First-principles data

Formula & Space group & System & Method & Remark & Result & lab value \\
\hline
Y-Au-Al compound YAu$_2$Al & Fm-3m, no. 225 & - & DFT (r2SCAN) & - & volume 19.6 Å³/atom & - \\
ullmannite-type IrSbSe & P213 & - & DFT (r2SCAN) & - & formation energy -0.54 eV/atom & - \\
ZnSn2Cl6 & C2/c & - & Meep, on r2SCAN with the gap of HSE06 & - & wire-grid extinction ratio at 193 nm 26.7 dB; wire-grid transmittance at 193 nm 28 % & - \\
SnAs2S2 & R-3m & - & r2SCAN+rVV10 & - & density 4.61 g/cm³; energy above competing phases 3 meV/atom; cohesive energy 3.46 eV/atom & - \\
LiHoMgWN4 & Pc & - & DFT (r2SCAN) & - & largest coupling of a longitudinal thickness vibration 38.0 %; largest longitudinal piezoelectric strain coefficient 153.0 pC/N; largest longitudinal piezoelectric stress coefficient 2.52 C/m²; largest transverse coefficient e31,f of a clamped film 3.81 C/m²; largest longitudinal piezoelectric voltage coefficient 282.4 mV m/N; largest harvesting figure e31,f²/ε 59.2 GPa & - \\
KLaPbSn$_2$Te$_5$ & R3m, no. 160 & temperature: 300 & r2SCAN+rVV10 & - & lattice thermal conductivity along c at 300 K by the Boltzmann equation in r2SCAN 0.66 W/(m K) & - \\
scandium nitride Sc$_6$N$_5$ & C2/m, no. 12 & - & DFT (r2SCAN) & - & volume 12.6 Å³/atom & - \\
BiLa$_8$P$_6$S & Fm-3m, no. 225 & - & DFT (PBEsol) & - & shear modulus 44 GPa; Young's modulus 112 GPa & - \\
CuSiB6 & Cmce & - & r2SCAN with the gap of HSE06, with independent particles & - & highest principal refractive index at 1310 nm 3.34 & - \\
Bi$_4$Ge$_3$S$_6$Se$_6$ & R3c, no. 161 & - & DFT (r2SCAN) & - & net magnetic moment 0.00 μB/atom & - \\
thallium mercury sulfide Tl$_2$HgS$_2$ & P-1, no. 2 & - & DFT (r2SCAN) & - & density 7.67 g/cm³; energy above competing phases 26 meV/atom; cohesive energy 2.44 eV/atom & - \\
Bi6TeO12 & R-3 & temperature: 900, carriers: electrons, doping: 19 & DFT (r2SCAN) & - & longitudinal modulus, as AMSET was given it 105 GPa & - \\
ytterbium platinum gold boride YbPt$_2$AuB & P4mm, no. 99 & - & DFT (r2SCAN) & the magnetic order is undecided & net magnetic moment 0.00 μB/atom & - \\
strontium tantalum nitride SrTa$_2$N$_4$ & Pnma, no. 62 & - & Meep, on r2SCAN with the gap of HSE06 & - & wire-grid extinction ratio at 193 nm 32.3 dB; wire-grid transmittance at 193 nm 27 % & - \\
titanium selenide TiSe$_5$ & P2$_1$/m, no. 11 & - & r2SCAN+D4 & - & formation energy -0.62 eV/atom & - \\
O$_{12}$STi$_5$ & P-1, no. 2 & - & hybrid DFT (HSE06) & - & net magnetic moment 0.00 μB/atom & - \\
Fe$_3$NiP$_{10}$S$_2$ & P-1, no. 2 & - & DFT (PBEsol) & - & formation energy -0.54 eV/atom & - \\
Cd3Zn17O20 & P-4 & - & Boltzmann equation in r2SCAN & - & ratio of the lattice thermal conductivity in r2SCAN at 300 K in the best direction to that in the worst 1; lattice thermal conductivity in r2SCAN at 300 K in the worst direction 12.58 W/(m K); mean width of the phonons, as a share of their frequency, in r2SCAN at 300 K 0.9 %; mean lattice thermal conductivity at 300 K by the Boltzmann equation in r2SCAN 12.73 W/(m K) & - \\
H$_2$Mg$_3$O$_2$ & R-3m, no. 166 & - & hybrid DFT (HSE06) & - & calculated band gap 6.16 eV & - \\
Cs4Te2Se3S & Pm & (211) surface & r2SCAN+rVV10 & - & surface energy 0.30 J/m2 & - \\
thallium titanium oxide Tl$_6$Ti$_2$O$_7$ & C2/m, no. 12 & - & r2SCAN+rVV10 & - & calculated least direct gap 1.64 eV & - \\
Tl-Bi compound TlBi$_2$ & P6/mmm, no. 191 & - & DFT (PBEsol) & - & phonon-limited resistivity at 300 K along the best direction, with spin-orbit coupling 40.38 μΩ cm; ratio of the highest to the lowest resistivity by direction, with spin-orbit coupling 1.21; phonon-limited resistivity at 77 K by Ziman's formula, with spin-orbit coupling 11.16 μΩ cm; rise of the phonon-limited resistivity with temperature at 300 K, with spin-orbit coupling 0.336 % per K; Drude lifetime of the electrons at 300 K, with spin-orbit coupling 2.7 fs; plasma energy in PBEsol, with spin-orbit coupling 6.35 eV & - \\
D4-ordered AgSbTe$_2$ & - & - & DFT (r2SCAN) & - & formation energy -0.10 eV/atom & AgSbTe2 (Fm-3m): formation enthalpy = -44.5 kJ/mol (298 K, EMF) \\
beryllium nickel oxide Be$_2$NiO$_3$ & P-4m2, no. 115 & - & a fit to the RPA's screening (on r2SCAN's bands) & - & inverse range of the screening 1.43 Å⁻¹ & - \\